Calculated properties

Q: What does r2SCAN give for interstitial H in amorphous InGaZnO4 of low density (5.24 g/cm³) (charge -1, with H bonded to Ga at 1.63 Å, Zn at 1.75 Å, and 2.68 Å from the nearest O) (remark: a learned potential made the glass; this method's wavenumbers just missed their lab check)?
A: The highest harmonic wavenumber of H is 1664 cm-1 and the Bader charge of H is -0.42 e.

Q: What does r2SCAN give for H_i defect in amorphous In-Sn-Zn oxide, cation ratio In:Sn:Zn = 3:1:2 (charge -1, with H bonded to Sn at 1.86 Å, In at 2.07 Å, and 2.49 Å from the nearest O) (remark: a learned potential made the glass; this method's wavenumbers just missed their lab check)?
A: The highest harmonic wavenumber of H is 1377 cm-1 and the Bader charge of H is -0.42 e.

Q: What does r2SCAN give for a substitutional H on an O site in amorphous gallium zinc oxide (Ga/Zn = 2/1) (charge +1, with H bonded to Ga at 1.60 Å, Zn at 1.91 Å, and 2.66 Å from the nearest O) (remark: a learned potential made the glass; this method's wavenumbers just missed their lab check)?
A: The highest harmonic wavenumber of H is 1757 cm-1 and the Bader charge of H is -0.44 e.

Task: estimate the r2SCAN result for H_i defect in amorphous In-Ga-Zn oxide, cation ratio In:Ga:Zn = 1:1:4 (charge -1, with H bonded to Zn at 1.67 Å, Zn at 1.75 Å, Zn at 2.17 Å, and 2.34 Å from the nearest O) (remark: a learned potential made the glass; this method's wavenumbers just missed their lab check).
Answer: highest harmonic wavenumber of H 1392 cm-1 and Bader charge of H -0.43 e

Task: estimate the r2SCAN result for H_i defect in amorphous In-Ga-Zn oxide, cation ratio In:Ga:Zn = 2:3:1 (charge -1, with H bonded to Ga at 1.54 Å, Ga at 1.92 Å, and 2.38 Å from the nearest O) (remark: a learned potential made the glass; this method's wavenumbers just missed their lab check).
Answer: highest harmonic wavenumber of H 2074 cm-1 and Bader charge of H -0.40 e

Task: estimate the r2SCAN result for interstitial H in amorphous In-Ga-Zn oxide (In:Ga:Zn = 1:4:1) (charge -1, with H bonded to Ga at 1.54 Å, and 2.50 Å from the nearest O) (remark: a learned potential made the glass; this method's wavenumbers just missed their lab check).
Answer: highest harmonic wavenumber of H 1980 cm-1 and Bader charge of H -0.40 e

Task: estimate the r2SCAN result for a substitutional H on an O site in amorphous gallium zinc oxide (Ga/Zn = 1/1) (charge +1, with H bonded to Ga at 1.62 Å, Ga at 2.10 Å, and 2.53 Å from the nearest O) (remark: a learned potential made the glass; this method's wavenumbers just missed their lab check).
Answer: highest harmonic wavenumber of H 1651 cm-1 and Bader charge of H -0.47 e

Task: estimate the r2SCAN result for an O vacancy occupied by a single H atom in amorphous In-Ga-Zn-O (In:Ga:Zn = 3:1:1) (charge +1, with H bonded to Zn at 1.68 Å, Zn at 1.82 Å, In at 2.25 Å, and 2.55 Å from the nearest O) (remark: a learned potential made the glass; this method's wavenumbers just missed their lab check).
Answer: highest harmonic wavenumber of H 1456 cm-1 and Bader charge of H -0.46 e

Task: estimate the r2SCAN result for H_i defect in amorphous In-Ga-Zn oxide, cation ratio In:Ga:Zn = 4:2:3 (charge -1, with H bonded to Zn at 1.66 Å, In at 2.01 Å, and 2.61 Å from the nearest O) (remark: a learned potential made the glass; this method's wavenumbers just missed their lab check).
Answer: highest harmonic wavenumber of H 1508 cm-1 and Bader charge of H -0.46 e

Q: What does r2SCAN give for an O vacancy holding one H in amorphous In-Ga-Zn oxide (In:Ga:Zn = 1:1:2) (charge -1, with H bonded to Zn at 1.67 Å, In at 1.88 Å, and 2.73 Å from the nearest O) (remark: a learned potential made the glass; this method's wavenumbers just missed their lab check)?
A: The highest harmonic wavenumber of H is 1597 cm-1 and the Bader charge of H is -0.44 e.

Task: estimate the r2SCAN result for an O vacancy holding one H in amorphous In-Ga-Zn oxide (In:Ga:Zn = 1:2:1) (charge -1, with H bonded to Zn at 1.68 Å, In at 1.98 Å, and 2.80 Å from the nearest O) (remark: a learned potential made the glass; this method's wavenumbers just missed their lab check).
Answer: highest harmonic wavenumber of H 1442 cm-1 and Bader charge of H -0.49 e

Task: estimate the r2SCAN result for interstitial H in amorphous Ga-Zn oxide (Ga:Zn = 1:2) (charge -1, with H bonded to Zn at 1.63 Å, Zn at 1.73 Å, Zn at 1.97 Å, and 2.47 Å from the nearest O) (remark: a learned potential made the glass; this method's wavenumbers just missed their lab check).
Answer: highest harmonic wavenumber of H 1540 cm-1 and Bader charge of H -0.43 e

Task: estimate the r2SCAN result for interstitial H in amorphous In-Ga-Zn oxide (In:Ga:Zn = 2:1:1) (charge -1, with H bonded to Ga at 1.69 Å, Ga at 1.71 Å, and 2.48 Å from the nearest O) (remark: a learned potential made the glass; this method's wavenumbers just missed their lab check).
Answer: highest harmonic wavenumber of H 1668 cm-1 and Bader charge of H -0.47 e

Q: What does r2SCAN give for an O vacancy holding one H in amorphous In-Zn oxide (In:Zn = 1:1) (charge +1, with H bonded to Zn at 1.77 Å, In at 2.00 Å, and 2.85 Å from the nearest O) (remark: a learned potential made the glass; this method's wavenumbers just missed their lab check)?
A: The highest harmonic wavenumber of H is 1117 cm-1 and the Bader charge of H is -0.46 e.

Q: What does r2SCAN give for hydrogen-occupied oxygen vacancy (one H) in amorphous Ga₂O₃ (charge +1, with H bonded to Ga at 1.59 Å, and 2.46 Å from the nearest O) (remark: a learned potential made the glass; this method's wavenumbers just missed their lab check)?
A: The highest harmonic wavenumber of H is 1722 cm-1 and the Bader charge of H is -0.45 e.

Task: estimate the r2SCAN result for an O vacancy occupied by a single H atom in amorphous In-Ga-Zn-O (In:Ga:Zn = 3:1:2) (charge -1, with H bonded to In at 1.81 Å, In at 2.16 Å, and 2.49 Å from the nearest O) (remark: a learned potential made the glass; this method's wavenumbers just missed their lab check).
Answer: highest harmonic wavenumber of H 1455 cm-1 and Bader charge of H -0.45 e